Simulation summary

EuBeSiO4 (space group I-4) / the free ion's multiplets / free f ion's effective moment at 300 K 7.9 μB
CaBe2Ge2-type UCo2P2 / the free ion's multiplets / free f ion's effective moment at 300 K 3.7 μB
SmCd2Ga2 (space group Pmma) / the free ion's multiplets / free f ion's effective moment at 300 K 1.6 μB
Tl3PrTe4 (space group R-3m) / the free ion's multiplets / free f ion's effective moment at 300 K 3.6 μB
ytterbium oxychloride (space group P2_13) / the free ion's multiplets / free f ion's effective moment at 300 K 4.5 μB
Sm3CBi (space group Pm-3m) / the free ion's multiplets / free f ion's effective moment at 300 K 1.6 μB
LaEuO2I2 (space group Pmma) / the free ion's multiplets / free f ion's effective moment at 300 K 3.1 μB
SmBiS (space group P4/nmm) / the free ion's multiplets / free f ion's effective moment at 300 K 1.6 μB
EuHfSbO6 (space group P312) / the free ion's multiplets / free f ion's effective moment at 300 K 3.1 μB
SmMoTe5 (space group P-1) / the free ion's multiplets / free f ion's effective moment at 300 K 1.6 μB
Eu2Ni3Ir (space group P63/mmc) / the free ion's multiplets / free f ion's effective moment at 300 K 3.1 μB
NaEuO2 (space group I4_1/amd) / the free ion's multiplets / free f ion's effective moment at 300 K 3.1 μB
EuMoO3N (space group Cc) / the free ion's multiplets / free f ion's effective moment at 300 K 3.1 μB